First-principles data

[DFT-r2SCAN] Y3MgH4 (space group P4/mmm): first-stage gravimetric H2 release capacity = 1.37 %